gas-phase reaction GaHEt2 → GaHEt + Et by a collision-limit estimate on ωB97M(2)//PBE0-D3(BJ) (remark: not checked against measurements) => common logarithm of an upper bound on the high-pressure-limit rate constant in s⁻¹ at 200 °C -13.2, common logarithm of an upper bound on the high-pressure-limit rate constant in s⁻¹ at 300 °C -7.4, common logarithm of an upper bound on the high-pressure-limit rate constant in s⁻¹ at 400 °C -3.3
gas-phase reaction Li(OtBu) → Li + OtBu by a collision-limit estimate on PBE0-D3(BJ) (remark: not checked against measurements) => common logarithm of an upper bound on the high-pressure-limit rate constant in s⁻¹ at 200 °C -22.5, common logarithm of an upper bound on the high-pressure-limit rate constant in s⁻¹ at 300 °C -15.6, common logarithm of an upper bound on the high-pressure-limit rate constant in s⁻¹ at 400 °C -10.8
gas-phase reaction InH2(SiH3) → InH2 + SiH3 by a collision-limit estimate on PBE0-D3(BJ) (remark: not checked against measurements) => common logarithm of an upper bound on the high-pressure-limit rate constant in s⁻¹ at 200 °C -11.8, common logarithm of an upper bound on the high-pressure-limit rate constant in s⁻¹ at 300 °C -6.9, common logarithm of an upper bound on the high-pressure-limit rate constant in s⁻¹ at 400 °C -3.5
the gas-phase reaction Sc(OAc)3 → Sc(OAc)2 + OAc by a collision-limit estimate on PBE0-D3(BJ) (remark: not checked against measurements) => common logarithm of an upper bound on the high-pressure-limit rate constant in s⁻¹ at 200 °C -38.6, common logarithm of an upper bound on the high-pressure-limit rate constant in s⁻¹ at 300 °C -28.3, common logarithm of an upper bound on the high-pressure-limit rate constant in s⁻¹ at 400 °C -21.1
gas-phase reaction MoCl4(NCMe)2 → MoCl4(NCMe) + MeCN, NCMe: acetonitrile by a collision-limit estimate on r²SCAN-D4//PBE0-D3(BJ) (remark: not checked against measurements) => common logarithm of an upper bound on the high-pressure-limit rate constant in s⁻¹ at 200 °C 11.4, common logarithm of an upper bound on the high-pressure-limit rate constant in s⁻¹ at 300 °C 12.5
gas-phase reaction SiCl3(OMe) → SiCl3 + OMe by a collision-limit estimate on ωB97M-V//PBE0-D3(BJ) (remark: not checked against measurements) => common logarithm of an upper bound on the high-pressure-limit rate constant in s⁻¹ at 200 °C -35.0, common logarithm of an upper bound on the high-pressure-limit rate constant in s⁻¹ at 300 °C -25.6, common logarithm of an upper bound on the high-pressure-limit rate constant in s⁻¹ at 400 °C -19.0
the gas-phase reaction WO3 → WO2 + O by a collision-limit estimate on CCSD(T)//PBE0-D3(BJ) (remark: not checked against measurements) => common logarithm of an upper bound on the high-pressure-limit rate constant in s⁻¹ at 200 °C -46.1, common logarithm of an upper bound on the high-pressure-limit rate constant in s⁻¹ at 300 °C -35.1, common logarithm of an upper bound on the high-pressure-limit rate constant in s⁻¹ at 400 °C -27.3
gas-phase reaction MoCl5 → MoCl4 + Cl by a collision-limit estimate on ωB97M(2)//PBE0-D3(BJ) (remark: not checked against measurements) => common logarithm of an upper bound on the high-pressure-limit rate constant in s⁻¹ at 200 °C -3.6, common logarithm of an upper bound on the high-pressure-limit rate constant in s⁻¹ at 300 °C -0.1, common logarithm of an upper bound on the high-pressure-limit rate constant in s⁻¹ at 400 °C 2.4
gas-phase reaction Ta(NMe2) → Ta + NMe2 by a collision-limit estimate on CCSD(T)//PBE0-D3(BJ) (remark: not checked against measurements; spin-orbit coupling is treated only roughly; the program warned about an electronic state) => common logarithm of an upper bound on the high-pressure-limit rate constant in s⁻¹ at 200 °C -17.1, common logarithm of an upper bound on the high-pressure-limit rate constant in s⁻¹ at 300 °C -11.3, common logarithm of an upper bound on the high-pressure-limit rate constant in s⁻¹ at 400 °C -7.2
gas-phase reaction ZnCl(acac) → Zn(acac) + Cl, acac: acetylacetonato by a collision-limit estimate on CCSD(T)//PBE0-D3(BJ) (remark: not checked against measurements) => common logarithm of an upper bound on the high-pressure-limit rate constant in s⁻¹ at 200 °C -32.3, common logarithm of an upper bound on the high-pressure-limit rate constant in s⁻¹ at 300 °C -23.7, common logarithm of an upper bound on the high-pressure-limit rate constant in s⁻¹ at 400 °C -17.6
gas-phase reaction NbHCl4 → NbCl4 + H by a collision-limit estimate on r²SCAN-D4//PBE0-D3(BJ) (remark: not checked against measurements) => common logarithm of an upper bound on the high-pressure-limit rate constant in s⁻¹ at 200 °C -5.1, common logarithm of an upper bound on the high-pressure-limit rate constant in s⁻¹ at 300 °C -1.3, common logarithm of an upper bound on the high-pressure-limit rate constant in s⁻¹ at 400 °C 1.3
gas-phase reaction SnMe3(nBu) → SnMe3 + nBu by a collision-limit estimate on PBE0-D3(BJ) (remark: not checked against measurements) => common logarithm of an upper bound on the high-pressure-limit rate constant in s⁻¹ at 200 °C -9.6, common logarithm of an upper bound on the high-pressure-limit rate constant in s⁻¹ at 300 °C -4.5, common logarithm of an upper bound on the high-pressure-limit rate constant in s⁻¹ at 400 °C -0.8
gas-phase reaction YCp3 → YCp2 + Cp by a collision-limit estimate on CCSD(T)//PBE0-D3(BJ) (remark: not checked against measurements; the program warned about an electronic state) => common logarithm of an upper bound on the high-pressure-limit rate constant in s⁻¹ at 200 °C -23.4, common logarithm of an upper bound on the high-pressure-limit rate constant in s⁻¹ at 300 °C -15.6, common logarithm of an upper bound on the high-pressure-limit rate constant in s⁻¹ at 400 °C -10.2
gas-phase reaction ReCp(CO)2(thf) → ReCp(CO)2 + THF, thf: tetrahydrofuran by a collision-limit estimate on ωB97M-V//PBE0-D3(BJ) (remark: not checked against measurements) => common logarithm of an upper bound on the high-pressure-limit rate constant in s⁻¹ at 200 °C 4.8, common logarithm of an upper bound on the high-pressure-limit rate constant in s⁻¹ at 300 °C 7.2, common logarithm of an upper bound on the high-pressure-limit rate constant in s⁻¹ at 400 °C 9.0
the gas-phase reaction Hf(NMe2)3(SMe) → Hf(NMe2)3 + SMe by a collision-limit estimate on ωB97M-V//PBE0-D3(BJ) (remark: not checked against measurements) => common logarithm of an upper bound on the high-pressure-limit rate constant in s⁻¹ at 200 °C -25.1, common logarithm of an upper bound on the high-pressure-limit rate constant in s⁻¹ at 300 °C -17.5, common logarithm of an upper bound on the high-pressure-limit rate constant in s⁻¹ at 400 °C -12.1
the gas-phase reaction LaCl2(NMe2) → LaCl2 + NMe2 by a collision-limit estimate on ωB97M(2)//PBE0-D3(BJ) (remark: not checked against measurements) => common logarithm of an upper bound on the high-pressure-limit rate constant in s⁻¹ at 200 °C -21.7, common logarithm of an upper bound on the high-pressure-limit rate constant in s⁻¹ at 300 °C -14.6, common logarithm of an upper bound on the high-pressure-limit rate constant in s⁻¹ at 400 °C -9.6
gas-phase reaction Co(triaz)2 → Co(triaz) + triaz, triaz: 1,3-diisopropyltriazenido by a collision-limit estimate on r²SCAN-D4//PBE0-D3(BJ) (remark: not checked against measurements; a ground state's spin is unsure) => common logarithm of an upper bound on the high-pressure-limit rate constant in s⁻¹ at 200 °C -19.1, common logarithm of an upper bound on the high-pressure-limit rate constant in s⁻¹ at 300 °C -12.3, common logarithm of an upper bound on the high-pressure-limit rate constant in s⁻¹ at 400 °C -7.4
gas-phase reaction Pt(CO)2 → Pt(CO) + CO by a collision-limit estimate on CCSD(T)//PBE0-D3(BJ) (remark: not checked against measurements) => common logarithm of an upper bound on the high-pressure-limit rate constant in s⁻¹ at 200 °C -4.0, common logarithm of an upper bound on the high-pressure-limit rate constant in s⁻¹ at 300 °C -0.3, common logarithm of an upper bound on the high-pressure-limit rate constant in s⁻¹ at 400 °C 2.2
gas-phase reaction InH3(CO) → InH3 + CO by a collision-limit estimate on PBE0-D3(BJ) (remark: not checked against measurements; at the collision or kT/h limit) => common logarithm of an upper bound on the high-pressure-limit rate constant in s⁻¹ at 300 °C 13.1
gas-phase reaction [In(SiH3)3]2 → 2 In(SiH3)3 by a collision-limit estimate on PBE0-D3(BJ) (remark: not checked against measurements) => common logarithm of an upper bound on the high-pressure-limit rate constant in s⁻¹ at 200 °C 10.0, common logarithm of an upper bound on the high-pressure-limit rate constant in s⁻¹ at 300 °C 11.5, common logarithm of an upper bound on the high-pressure-limit rate constant in s⁻¹ at 400 °C 12.6
gas-phase reaction VF4 → VF3 + F by a collision-limit estimate on r²SCAN-D4//PBE0-D3(BJ) (remark: not checked against measurements) => common logarithm of an upper bound on the high-pressure-limit rate constant in s⁻¹ at 200 °C -36.7, common logarithm of an upper bound on the high-pressure-limit rate constant in s⁻¹ at 300 °C -27.3, common logarithm of an upper bound on the high-pressure-limit rate constant in s⁻¹ at 400 °C -20.7
the gas-phase reaction Ti(NH2)(OMe)3 → Ti(OMe)3 + NH2 by a collision-limit estimate on PBE0-D3(BJ) (remark: not checked against measurements) => common logarithm of an upper bound on the high-pressure-limit rate constant in s⁻¹ at 200 °C -16.1, common logarithm of an upper bound on the high-pressure-limit rate constant in s⁻¹ at 300 °C -9.9, common logarithm of an upper bound on the high-pressure-limit rate constant in s⁻¹ at 400 °C -5.5
the gas-phase reaction AsCl2(SMe) → AsCl2 + SMe by a collision-limit estimate on ωB97M(2)//PBE0-D3(BJ) (remark: not checked against measurements) => common logarithm of an upper bound on the high-pressure-limit rate constant in s⁻¹ at 200 °C -8.3, common logarithm of an upper bound on the high-pressure-limit rate constant in s⁻¹ at 300 °C -3.6, common logarithm of an upper bound on the high-pressure-limit rate constant in s⁻¹ at 400 °C -0.3
gas-phase reaction Cu(dmae) → Cu + dmae, dmae: 2-dimethylaminoethoxo by a collision-limit estimate on ωB97M-V//PBE0-D3(BJ) (remark: not checked against measurements) => common logarithm of an upper bound on the high-pressure-limit rate constant in s⁻¹ at 200 °C -16.1, common logarithm of an upper bound on the high-pressure-limit rate constant in s⁻¹ at 300 °C -10.3, common logarithm of an upper bound on the high-pressure-limit rate constant in s⁻¹ at 400 °C -6.3
gas-phase reaction Fe(EtCp)2 → Fe(EtCp) + EtCp by a collision-limit estimate on ωB97M-V//PBE0-D3(BJ) (remark: not checked against measurements; unsure, as CCSD(T) disagrees; a ground state's spin is unsure) => common logarithm of an upper bound on the high-pressure-limit rate constant in s⁻¹ at 200 °C -23.9, common logarithm of an upper bound on the high-pressure-limit rate constant in s⁻¹ at 300 °C -15.8, common logarithm of an upper bound on the high-pressure-limit rate constant in s⁻¹ at 400 °C -10.1
gas-phase reaction V(OiPr)4 → V(OiPr)3 + OiPr by a collision-limit estimate on ωB97M-V//PBE0-D3(BJ) (remark: not checked against measurements) => common logarithm of an upper bound on the high-pressure-limit rate constant in s⁻¹ at 200 °C -16.2, common logarithm of an upper bound on the high-pressure-limit rate constant in s⁻¹ at 300 °C -9.6, common logarithm of an upper bound on the high-pressure-limit rate constant in s⁻¹ at 400 °C -5.0
the gas-phase reaction ScCl3(PMe3) → ScCl3 + PMe3 by a collision-limit estimate on ωB97M(2)//PBE0-D3(BJ) (remark: not checked against measurements) => common logarithm of an upper bound on the high-pressure-limit rate constant in s⁻¹ at 200 °C 1.2, common logarithm of an upper bound on the high-pressure-limit rate constant in s⁻¹ at 300 °C 4.2, common logarithm of an upper bound on the high-pressure-limit rate constant in s⁻¹ at 400 °C 6.3
the gas-phase reaction Ti(iBu)Cl3 → TiCl3 + iBu by a collision-limit estimate on PBE0-D3(BJ) (remark: not checked against measurements) => common logarithm of an upper bound on the high-pressure-limit rate constant in s⁻¹ at 200 °C -2.5, common logarithm of an upper bound on the high-pressure-limit rate constant in s⁻¹ at 300 °C 1.5, common logarithm of an upper bound on the high-pressure-limit rate constant in s⁻¹ at 400 °C 4.2
the gas-phase reaction Ta(NEt)(OEt)3 → Ta(NEt)(OEt)2 + OEt by a collision-limit estimate on ωB97M-V//PBE0-D3(BJ) (remark: not checked against measurements) => common logarithm of an upper bound on the high-pressure-limit rate constant in s⁻¹ at 200 °C -30.6, common logarithm of an upper bound on the high-pressure-limit rate constant in s⁻¹ at 300 °C -21.6, common logarithm of an upper bound on the high-pressure-limit rate constant in s⁻¹ at 400 °C -15.3
gas-phase reaction GeH2(SMe2) → GeH2 + Me2S by a collision-limit estimate on CCSD(T)//PBE0-D3(BJ) (remark: not checked against measurements) => common logarithm of an upper bound on the high-pressure-limit rate constant in s⁻¹ at 200 °C 6.7, common logarithm of an upper bound on the high-pressure-limit rate constant in s⁻¹ at 300 °C 8.4, common logarithm of an upper bound on the high-pressure-limit rate constant in s⁻¹ at 400 °C 9.6
gas-phase reaction TaF4Cl → TaF4 + Cl by a collision-limit estimate on PBE0-D3(BJ) (remark: not checked against measurements) => common logarithm of an upper bound on the high-pressure-limit rate constant in s⁻¹ at 200 °C -28.4, common logarithm of an upper bound on the high-pressure-limit rate constant in s⁻¹ at 300 °C -20.5, common logarithm of an upper bound on the high-pressure-limit rate constant in s⁻¹ at 400 °C -14.9
gas-phase reaction Ga(NHMe)3 → Ga(NHMe)2 + NHMe by a collision-limit estimate on CCSD(T)//PBE0-D3(BJ) (remark: not checked against measurements) => common logarithm of an upper bound on the high-pressure-limit rate constant in s⁻¹ at 200 °C -19.1, common logarithm of an upper bound on the high-pressure-limit rate constant in s⁻¹ at 300 °C -12.4, common logarithm of an upper bound on the high-pressure-limit rate constant in s⁻¹ at 400 °C -7.7